First-principles data

- trigonal BiCaAsO6 (P312): r²SCAN directional harmonic mean hole mass ⟨1/mh*⟩⁻¹ 3.891 m₀
- triclinic AuPd3Lu (P1), P1 order with 39% unlike pairs: r²SCAN D(E) averaged from about 0.4 eV below to about 0.4 eV above EF 0.480 states/eV per atom, energy relative to the Cm ordering 7.611 meV/atom
- orthorhombic CuPtWNb (Pmm2), at 4 GPa: SCAN+rVV10 D(E) averaged from about 0.2 eV below to about 0.2 eV above EF 0.624 states/eV per atom, mean Fermi velocity ⟨vF⟩ 4.136 10⁵ m/s
- tetragonal GaCuMn2N (P4/mmm): HSE (remark: not the ground state) theoretical energy gap 0.0 eV
- orthorhombic sulfur(IV) oxide (SO2) (Aea2), at 1.5 GPa: r²SCAN theoretical direct gap Eg,dir 3.704 eV
- Mn2RuGa (P4/mmm), at 2 GPa: GGA-PBEsol D(E) averaged from about 0.4 eV below to about 0.4 eV above EF 0.728 states/eV per atom, largest local magnetic moment (spin contribution) 2.805 μB
- cubic GaRh3C (Pm-3m): AM05 E_f -0.2 eV per atom
- rhombohedral VS2H (R3m), +1% uniaxial strain along [1-100]: PBEsol+DMFT maximum long-time d-shell magnetic moment in the paramagnetic phase 0.000 μB, instantaneous d-shell moment (maximum over sites) 1.724 μB
- Ti6Cd2P (P-62m): GGA-PBEsol atomic volume 17 Å³ per atom
- orthorhombic CaLiCl3 (Cmc21): r2SCAN+D3(BJ) E_f -2.5 eV per atom
- PTeSe3 (P21/m), at 6 GPa: OFR2 (remark: doubtful) D(E) averaged from about 0.2 eV below to about 0.2 eV above EF 0.434 states/eV per atom
- tetragonal ordered Ir2Mg0.5Zn0.5Hf (I4/mmm): DFT-LDA (remark: doubtful: it includes the strain energy of another functional's geometry) E_f -0.7 eV per atom